Computed values

PS$_4$Sc (space group P$\bar{1}$) was studied in r2SCAN+rVV10, where its theoretical least direct gap equals 2.45 eV.
Within HSE06, Rb$_2$SbScSe$_4$ (space group R$\bar{3}$m) is found to have a theoretical least direct gap of 2.03 eV.
Within PBEsol, arsenopyrite-type AsFeTe is found to have a theoretical least direct gap of 0.78 eV.
BaFe$_2$O$_3$(OH)$_2$·9H$_2$O (space group P$\bar{1}$) was studied in HSE06+D3, where its theoretical least direct gap equals 4.64 eV, its density equals 2.45 g/cm³ and its energy above competing phases equals 32 meV/atom.